According to PBE, VSb [Cmcm] has a volume of 20.8 Å³/atom.
At the r2SCAN level, KCaO$_6$(O$_2$) [Iba2] shows a theoretical band gap of 1.15 eV.